DFT results

- TiNiGe (Pnma), biaxially strained by -1.2% in the (010) plane: BLYP E_strained − E_unstrained 3.253 meV per atom, half-trace of the in-plane stress tensor (compression negative) -2.947 GPa
- FeAl (Pm-3m), -1% biaxial strain in the (001) plane: CHGNet 0.3.0 (machine-learned potential) E_strained − E_unstrained 1.175 meV per atom, half-trace of the in-plane stress tensor (compression negative) -1.465 GPa
- PbTiO3 (Amm2), biaxially strained by +0.75% in the (001) plane: DFT (PBE) E_strained − E_unstrained 1.130 meV per atom, half-trace of the in-plane stress tensor (compression negative) 2.105 GPa
- SiGe (P2/c), biaxially strained by +3% in the (001) plane: PET-MAD-S 1.6 (machine-learned potential) E_strained − E_unstrained 15.35 meV per atom, half-trace of the in-plane stress tensor (compression negative) 4.598 GPa
- GeBi2Sb2Te7 (P3m1), +1.5% shear strain between [1-100] and [0001]: rev-vdW-DF2 E_strained − E_unstrained 0.735 meV per atom, tangential stress 0.491 GPa
- beta-NaFeO2-type MgSiN2, under uniaxial strain of -2% in the [100] direction: DFT (PBE) E_strained − E_unstrained 3.341 meV per atom, applied uniaxial stress (σ > 0 for tension) -4.745 GPa
- SiGe7 (Amm2), +2.4% [100]/[010] shear strain: PET-OMat-S (machine-learned potential) E_strained − E_unstrained 1.445 meV per atom, tangential stress 0.797 GPa
- InAlPSb (R3m), biaxially strained by -1% in the (0001) plane: r2SCAN meta-GGA E_strained − E_unstrained 2.331 meV per atom, half-trace of the in-plane stress tensor (compression negative) -1.372 GPa
- Cd4S3Se (Pmm2), biaxially strained by -0.8% in the (001) plane: Stillinger-Weber (force field) E_strained − E_unstrained 1.163 meV per atom, half-trace of the in-plane stress tensor (compression negative) -0.915 GPa
- SbSeI (Pnma), +1% uniaxial strain along [100]: PBEsol+D3 (remark: doubtful: it includes the strain energy of another functional's geometry) E_strained − E_unstrained 0.988 meV per atom
- SnSi5 (P2_1/m), biaxially strained by +1% in the (001) plane: GFN1-xTB (tight binding) E_strained − E_unstrained 2.149 meV per atom, half-trace of the in-plane stress tensor (compression negative) 1.462 GPa
- Ba2Si3Ge (Imm2), under uniaxial strain of -1.5% in the [010] direction: PET-OMat-S (machine-learned potential) E_strained − E_unstrained 1.082 meV per atom, applied uniaxial stress (σ > 0 for tension) -0.920 GPa